Calculated properties

1. tetragonal LaPdIn4Ga2 (P4/mmm, No. 123), Mg atom occupying an In lattice site, sublattice concentration 1/16: r2SCAN meta-GGA near-Fermi-level density of states (DOS, window half-width ≈ 0.4 eV) 0.285 states/eV per atom
2. AgCuFe2O4 (P-6m2), Au substituting for Ag, 1 in 4: HSE06 hybrid DFT (remark: doubtful: it includes the strain energy of another functional's geometry) substitution energy E_sub 0.13 eV